First-principles data

According to r2SCAN+rVV10, glassy ZrO2-SiO2-HfO2 (25 mol% SiO2 and 6 mol% HfO2, balance ZrO2) (remark: a learned potential made the glass; this method failed its lab check; its conductivities tend to be low) has a Allen-Feldman thermal conductivity (600 K) of 1.08 W/(m K).